Simulation summary

## substitutional Sb at a lattice site 2.2 Å below the stepped Ir(211) surface
r2SCAN+rVV10 on rescaled rev-vdW-DF2 geometries results
remark: the same calculation in rev-vdW-DF2 missed its lab check on pure metals
ΔE_sub (Sb from SbH3(g) − 3/2 H2(g), Ir to Ir(s)): -0.49 eV
E_seg (vs. equivalent site 4.6 Å deep, negative when this site is preferred): -0.43 eV

## one N atom filling a single Ir vacancy 3.5 Å beneath the Si-terminated (011) facet of IrSi, off-site relaxation of N, indices for a cell with b < a < c
RPBE on rescaled rev-vdW-DF2 geometries results
remark: the same calculation in rev-vdW-DF2 missed its lab check on pure metals; a whole plane shifted sideways, so it may depend on the slab's size
ΔE_sub (N from NH3(g) − 3/2 H2(g), Ir to Ir(s)): 2.93 eV

## Sc incorporated at one Si lattice site in the surface plane of NiSi(111) with mixed Ni–Si termination, indices refer to a cell with b < a < c
RPBE on rescaled rev-vdW-DF2 geometries results
remark: the same calculation in rev-vdW-DF2 missed its lab check on pure metals
substitution energy E_sub (Sc on the Si site, elemental solid reference states): -0.88 eV
E_seg (vs. equivalent site 4.9 Å deep, negative when this site is preferred): -0.98 eV

## Cl in place of one Ti atom 4.2 Å below the Si-terminated C49-TiSi2(021) surface, axes a < c < b, Cl relaxes off the site
RPBE on rescaled rev-vdW-DF2 geometries results
remark: the same calculation in rev-vdW-DF2 missed its lab check on pure metals; the real surface would probably be partly covered by its own adatoms
E_f(Cl_Ti) vs. HCl(g) − 0.5 H2(g) and solid Ti: 6.61 eV

## single germanium solute atom on a substitutional site 4.1 Å below the (111) surface of copper
rev-vdW-DF2 results
remark: this method missed its lab check on pure metals
substitution energy E_sub (Ge on the Cu site, elemental solid reference states): 0.03 eV

## substitutional O at a lattice site 2.3 Å below the stepped Ru(10-15) surface, O displaced from the lattice site after relaxation
rev-vdW-DF2 results
remark: this method missed its lab check on pure metals; metastable, as the impurity lies over 1 eV lower away from the site
incorporation energy of O in place of Ru (vs. gaseous H2O less H2 for O, crystalline Ru for the removed atom): 3.26 eV
E_seg (vs. equivalent site 3.9 Å deep, negative when this site is preferred): -0.35 eV

## substitutional W on the Ta site in amorphous Ta75Si25, sample mean, one value per site
RPBE on r2SCAN geometries results
remark: not checked against measurements; a learned potential made the glass
E_sub with μ_W and μ_Ta set to the bulk elements: 0.10 eV

## Ti_Ru defect 2.2 Å beneath the CsCl-type RuSi(110) surface with mixed Ru/Si termination
r2SCAN+rVV10 on rescaled rev-vdW-DF2 geometries results
remark: the same calculation in rev-vdW-DF2 missed its lab check on pure metals
substitution energy E_sub (Ti on the Ru site, elemental solid reference states): 0.51 eV
E_seg (vs. equivalent site 4.2 Å deep, negative when this site is preferred): -0.73 eV

## single nitrogen solute atom on a substitutional site 1.5 Å below the (100) surface of tungsten, N displaced from the lattice site after relaxation
RPBE on rescaled rev-vdW-DF2 geometries results
remark: the same calculation in rev-vdW-DF2 missed its lab check on pure metals; metastable, as a structure with a displaced host atom lies over 1 eV lower
ΔE_sub (N from NH3(g) − 3/2 H2(g), W to W(s)): 0.65 eV
E_seg (vs. equivalent site 4.6 Å deep, negative when this site is preferred): -2.64 eV

## one Zr atom filling a single Ru vacancy 1.3 Å beneath the Al-terminated (100) facet of RuAl
r2SCAN+rVV10 on rescaled rev-vdW-DF2 geometries results
remark: the same calculation in rev-vdW-DF2 missed its lab check on pure metals
substitution energy E_sub (Zr on the Ru site, elemental solid reference states): 1.43 eV
E_seg (vs. equivalent site 4.3 Å deep, negative when this site is preferred): 1.17 eV

## Ga in place of one Co atom 2.1 Å below the Al/Co-terminated CoAl(110) surface
rev-vdW-DF2 results
remark: this method missed its lab check on pure metals; run without spin, though it may be magnetic; metastable, as a structure with a displaced host atom lies lower
formation energy of substitutional Ga on the Co site relative to GaH3(g) − 3/2 H2(g) and ferromagnetic Co(s): -0.27 eV
E_seg (vs. equivalent site 4.1 Å deep, negative when this site is preferred): -0.87 eV

## single tin solute atom on a substitutional site 4.3 Å below the (111) surface of rhodium
RPBE on rescaled rev-vdW-DF2 geometries results
remark: the same calculation in rev-vdW-DF2 missed its lab check on pure metals
substitutional energy of Sn at the Rh site (reference states: crystalline α-Sn and Rh): -0.40 eV

## Mg in place of one Ta atom 2.2 Å below the Ta(110) surface
RPBE on rescaled rev-vdW-DF2 geometries results
remark: the same calculation in rev-vdW-DF2 missed its lab check on pure metals; run without spin, though it may be magnetic
substitution energy E_sub (Mg on the Ta site, elemental solid reference states): 1.31 eV
E_seg (vs. equivalent site 4.6 Å deep, negative when this site is preferred): 0.29 eV

## substitutional W on one Sc site 4.8 Å below the Sc-terminated ScSi(010) surface, axes c < a < b
RPBE on rescaled rev-vdW-DF2 geometries results
remark: the same calculation in rev-vdW-DF2 missed its lab check on pure metals; run without spin, though it may be magnetic
substitution energy E_sub (W on the Sc site, elemental solid reference states): 1.99 eV

## substitutional Mo on one Si site 5.6 Å below the Si-terminated ZrSi2(021) surface, axes c < a < b, Mo relaxes off the site
r2SCAN+rVV10 on rescaled rev-vdW-DF2 geometries results
remark: the same calculation in rev-vdW-DF2 missed its lab check on pure metals
substitution energy E_sub (Mo on the Si site, elemental solid reference states): 2.04 eV

## Rh in place of one Mo atom 4.4 Å below the Mo(110) surface
rev-vdW-DF2 results
remark: this method missed its lab check on pure metals
substitution energy E_sub (Rh on the Mo site, elemental solid reference states): 0.55 eV

## As in place of one Mo atom 3.1 Å below the Si-terminated tetragonal MoSi2(112) surface, As relaxes off the site
RPBE on rescaled rev-vdW-DF2 geometries results
remark: the same calculation in rev-vdW-DF2 missed its lab check on pure metals
ΔE_sub (As from AsH3(g) − 3/2 H2(g), Mo to Mo(s)): 3.66 eV
E_seg (vs. equivalent site 5.0 Å deep, negative when this site is preferred): -0.76 eV

## substitutional Mo on one Si site 4.2 Å below the Si-terminated TaSi2(10-12) surface
BEEF-vdW on rescaled rev-vdW-DF2 geometries results
remark: the same calculation in rev-vdW-DF2 missed its lab check on pure metals
substitution energy E_sub (Mo on the Si site, elemental solid reference states): 2.11 eV

## substitutional W at the Co site 3.0 Å below the Co/Si-terminated CoSi(100) surface
rev-vdW-DF2 results
remark: this method missed its lab check on pure metals; the clean slab may be magnetic
W-on-Co substitutional formation energy E_form with chemical potentials from the elemental solids (Co ferromagnetic): 2.19 eV

## substitutional La on the Ru site in amorphous Ru50Ta50, sample mean, one value per site
r2SCAN results
remark: not checked against measurements; a learned potential made the glass; only 2 sites gave a value
E_sub with μ_La and μ_Ru set to the bulk elements: 3.08 eV

## one Al atom filling a single Co vacancy 3.8 Å beneath the Si-terminated (111) facet of CoSi2
r2SCAN+rVV10 on rescaled rev-vdW-DF2 geometries results
remark: the same calculation in rev-vdW-DF2 missed its lab check on pure metals; the thin clean slab is slightly more stable with its upper planes slid
Al-on-Co substitutional formation energy E_form with chemical potentials from the elemental solids (Co ferromagnetic): 2.34 eV

## single S-for-Ni substitution in the outermost atomic layer of the Ni-terminated (100) facet of δ-Ni2Si, off-site relaxation of S, indices for a cell with b < a < c
BEEF-vdW on rescaled rev-vdW-DF2 geometries results
remark: the same calculation in rev-vdW-DF2 missed its lab check on pure metals; the clean slab may be magnetic; run without spin, though it may be magnetic; metastable, as the impurity lies lower away from the site
energy of substituting sulfur from gaseous H2S less H2 for nickel, with the removed atom going to ferromagnetic solid nickel: -0.68 eV

## Si in place of one Pd atom 1.9 Å below the Pd(100) surface
BEEF-vdW on rescaled rev-vdW-DF2 geometries results
remark: the same calculation in rev-vdW-DF2 missed its lab check on pure metals
substitution energy E_sub (Si on the Pd site, elemental solid reference states): -1.85 eV
E_seg (vs. equivalent site 3.9 Å deep, negative when this site is preferred): -0.05 eV

## substitutional I at the Al site 2.7 Å below the Al-terminated γ-TiAl(110) surface, (hkl) based on the 4-atom cell
BEEF-vdW on rescaled rev-vdW-DF2 geometries results
remark: the same calculation in rev-vdW-DF2 missed its lab check on pure metals
E_f(I_Al) vs. HI(g) − 0.5 H2(g) and solid Al: 2.65 eV
E_seg (vs. equivalent site 5.5 Å deep, negative when this site is preferred): 0.01 eV

## substitutional In on the Ti site in amorphous Ti42C17N41, sample mean, one value per site
PBEsol on r2SCAN geometries results
remark: not checked against measurements; a learned potential made the glass
E_sub with μ_In and μ_Ti set to the bulk elements: 5.14 eV

## Si in place of one Mo atom 4.1 Å below the Si-terminated Mo3Si(110) surface
rev-vdW-DF2 results
remark: this method missed its lab check on pure metals
substitution energy E_sub (Si on the Mo site, elemental solid reference states): 1.06 eV

## Mo in place of one Ta atom 4.0 Å below the Al-terminated Al3Ta(110) surface
r2SCAN+rVV10 on rescaled rev-vdW-DF2 geometries results
remark: the same calculation in rev-vdW-DF2 missed its lab check on pure metals
substitution energy E_sub (Mo on the Ta site, elemental solid reference states): 0.00 eV

## Ta_Nb in the outermost atomic layer of Nb(110)
RPBE on rescaled rev-vdW-DF2 geometries results
remark: the same calculation in rev-vdW-DF2 missed its lab check on pure metals
substitution energy E_sub (Ta on the Nb site, elemental solid reference states): 0.16 eV
E_seg (vs. equivalent site 4.6 Å deep, negative when this site is preferred): 0.18 eV

## Au on Ti's site in amorphous TiN, mean over sites
PBEsol on r2SCAN geometries results
remark: not checked against measurements; a learned potential made the glass
E_sub with μ_Au and μ_Ti set to the bulk elements: 4.37 eV

## Sb in place of one Si atom 2.6 Å below the Si-terminated MnP-type RhSi(011) surface, axes b < a < c
r2SCAN+rVV10 on rescaled rev-vdW-DF2 geometries results
remark: the same calculation in rev-vdW-DF2 missed its lab check on pure metals
ΔE_sub (Sb from SbH3(g) − 3/2 H2(g), Si to Si(s)): -0.03 eV
E_seg (vs. equivalent site 4.2 Å deep, negative when this site is preferred): -0.08 eV

## W substituting for one Si atom at a depth of 0.5 Å in Si-terminated tetragonal WSi2(112)
RPBE on rescaled rev-vdW-DF2 geometries results
remark: the same calculation in rev-vdW-DF2 missed its lab check on pure metals
substitution energy E_sub (W on the Si site, elemental solid reference states): 1.98 eV
E_seg (vs. equivalent site 4.4 Å deep, negative when this site is preferred): -0.28 eV

## Zr in place of one Cu atom 1.0 Å below the Al-terminated θ-CuAl2(001) surface, Zr relaxes off the site
RPBE on rescaled rev-vdW-DF2 geometries results
remark: the same calculation in rev-vdW-DF2 missed its lab check on pure metals; a whole plane shifted sideways, so it may depend on the slab's size
substitution energy E_sub (Zr on the Cu site, elemental solid reference states): 0.41 eV